## hexagonal LuIrAl (P6̄2m, no. 189), Sn dopant on an Al site, Sn doping level: 11.1%
r2SCAN+SOC results
density of states N(E) averaged over approximately E_F ± 0.4 eV: 0.493 states/eV per atom

## tetragonal BTO (P4mm, no. 99)
AM05 results
calculated largest spacing between adjacent energy levels near the Fermi level: 1.801 eV
calculated energy gap between occupied and unoccupied states: 1.801 eV
observed: band gap = 3.2 eV (undoped)

## orthorhombic Mg₃Ag₃Zn₂ (Immm, no. 71)
hybrid DFT (HSE06) results
density of states N(E) averaged over approximately E_F ± 0.2 eV: 0.191 states/eV per atom

## monoclinic Au₄Ag₂LiCd₂ (Cm, no. 8)
PET-OMAD-S (machine-learned potential) results
G_Hill: 30.72 GPa
aggregate Young's modulus Y (VRH): 84.22 GPa
highest zone-center phonon frequency of the computed cell: 319.4 cm⁻¹
E_mix (ref. Au₄Ag₂Li₃ and Au₄Ag₂Cd₃, both C2/m): -13.45 meV per atom
Poisson's ratio ν_H in the Hill approximation: 0.371
polycrystalline longitudinal elastic wave velocity v_l: 3.341 km s⁻¹

## monoclinic Mg₂Hg₂SeTe₃ (Pm, no. 6)
DFT (r2SCAN) results
ΔH_f: -0.65 eV atom⁻¹

## rhombohedral GaAl₆P₄As₃ (R3m, no. 160), neutral As vacancy defect (site 1 of 3), 42-site supercell
hybrid DFT (HSE06) results
calculated energy gap between occupied and unoccupied states: 0.000 eV
largest local magnetic moment (spin contribution): 0.071 Bohr magnetons

## hexagonal Mg₂Al₃B₁₀ (P6/mmm, no. 191)
vdW-DF results
ΔH_f: -0.14 eV atom⁻¹

## tetragonal YTaO₄ (yttrium tantalate) (I4₁md, no. 109), (110) facet, 9.8 Å slab
hybrid DFT (HSE06) results
IP: 8.17 eV

## tetragonal Sr₂Cu (I4/mcm, no. 140), Mn dopant on a Cu site, 1 in every 8 substituted
DFT (r2SCAN) results
density of states N(E) averaged over approximately E_F ± 0.4 eV: 0.802 states/eV per atom
spin polarisation of the electronic states near the Fermi level: -4.26 %
net magnetic moment of the simulation cell (spin only): 4.86 Bohr magnetons
largest local magnetic moment (spin contribution): 4.383 Bohr magnetons

## SnGe14Si (R3m), neutral H interstitial, 48-atom cell
hybrid DFT (HSE06) results
calculated largest spacing between adjacent energy levels near the Fermi level: 0.308 eV
calculated energy gap between occupied and unoccupied states: 0.000 eV

## monoclinic HfS₂Br₂ (C2/m, no. 12)
HSE12 results
remark: doubtful
electron band mass: 2.12 m₀

## hexagonal Ba₂AgAuSb₂ (P6̄m2, no. 187), neutral Au vacancy defect, 24-site supercell
rSCAN results
density of states N(E) averaged over approximately E_F ± 0.4 eV: 0.192 states/eV per atom

## cubic Ti₃Ru (Fm3̄m, no. 225)
DFT (PBEsol) results
C12: 109.8 GPa
C44: 40.83 GPa
largest local magnetic moment (spin contribution): 0.540 Bohr magnetons
Poisson's ratio ν_H in the Hill approximation: 0.360
polycrystalline longitudinal elastic wave velocity v_l: 5.463 km s⁻¹
aggregate shear-wave velocity V_S: 2.555 km s⁻¹

## gamma2-Mn₅Al₈, Ir dopant on a Mn site (next to 3 Al and 9 Mn), 1 in every 10 substituted
DFT (r2SCAN) results
remark: doubtful
lattice constant a: 12.90 Å
c: 7.962 Å
lattice volume change on a per-atom basis: 2.776 %

## tetragonal Sc₈BiSb₅ (I4̄, no. 82), Sn dopant on a Sb site (site 1 of 2), 1 in every 10 substituted
MS2 results
density of states N(E) averaged over approximately E_F ± 0.4 eV: 0.928 states/eV per atom

## orthorhombic GaAl₃BAs₅ (Imm2, no. 44), (100) facet, 7.7 Å slab
rMS-RPBEl results
remark: doubtful: it includes the strain energy of another functional's geometry
specific surface energy: 0.61 J m-2

## trigonal Sc₂Se₃ (scandium(III) selenide) (P3̄m1, no. 164), two-dimensional structure, 1-layer slab
HSE06+D3 results
mean nearest-neighbour distance: 2.648 Å
thickness excluding van der Waals radii: 6.230 Å
lattice constant a: 3.860 Å

## Ba2LaTaO6 (C2/m), Pb substituting for Ta, 1 in 4
r2SCAN+rVV10 results
net magnetic moment of the simulation cell (spin only): 1 Bohr magnetons
largest local magnetic moment (spin contribution): 0.158 Bohr magnetons

## tetragonal NiFe (P4/nmm, no. 129), (100) facet, 7.3 Å slab
DFT (PBEsol) results
specific surface energy: 2.84 J m-2

## orthorhombic ordered In₀.₄Ga₀.₆Sb (F222, no. 22), As dopant on a Sb site (next to 4 Ga and 2 Sb), 1 in every 15 substituted
DFT (r2SCAN) results
substitution energy: 0.04 eV

## orthorhombic Pt₅In (Cmmm, no. 65), (010) facet, 11.9 Å slab
r2SCAN+D3(BJ)+SOC results
calculated bandgap: 0.00 eV

## TiNi2Cu (P4/mmm), (110) surface, 6.4 Å film
r2SCAN+rVV10 results
specific surface energy: 2.16 J m-2

## Cd5HgTe6 (C2)
hybrid DFT (HSE06) results
lattice constant a: 14.68 Å
unit-cell parameter b: 6.561 Å
c: 9.285 Å
density: 5.984 g/cm³
mean nearest-neighbour distance: 2.841 Å
conventional unit-cell parameter β: 108.4 °

## LaAgZn2 (Fm-3m)
HISS results
calculated bandgap: 0.00 eV

## tetragonal CuSnSb₂ (I4̄2d, no. 122)
DFT-LDA results
density of states N(E) averaged over approximately E_F ± 0.4 eV: 0.456 states/eV per atom

## rhombohedral Ru (ruthenium metal) (R3̄m, no. 166), neutral H in an interstitial position, 36-site supercell
DFT (PBEsol) results
density of states N(E) averaged over approximately E_F ± 0.4 eV: 0.854 states/eV per atom

## rhombohedral PbSnTe₂ (R3̄m, no. 166)
DFT (PBEsol) results
volume: 32.3 Å³ per atom

## triclinic InZnBr₃ (P1, no. 1), neutral Zn-on-In antisite defect (site 2 of 2), 30-site supercell
sX-LDA results
calculated largest spacing between adjacent energy levels near the Fermi level: 1.615 eV
calculated energy gap between occupied and unoccupied states: 1.007 eV
net magnetic moment of the simulation cell (spin only): 1 Bohr magnetons
largest local magnetic moment (spin contribution): 0.371 Bohr magnetons

## SrAu10Zn2 (P-1), neutral Zn interstitial, 26-atom cell, from the pure elements
BEEF-vdW results
remark: doubtful: it includes the strain energy of another functional's geometry
formation energy E_f: 1.64 eV

## PtPdTeSe3 (Pc), (010) surface, 6.0 Å film
DFT (r2SCAN) results
density of states N(E) averaged over approximately E_F ± 0.2 eV: 0.393 states/eV per atom

## monoclinic TaW₃B₄ (Cm, no. 8)
DFT (PBEsol) results
ΔH_f: -0.54 eV atom⁻¹

## tetragonal Rh₂AgAu₃Zn₆ (I4mm, no. 107)
DFT (r2SCAN) results
aggregate shear-wave velocity V_S: 1.824 km s⁻¹
Debye temperature derived from elastic moduli: 249.2 K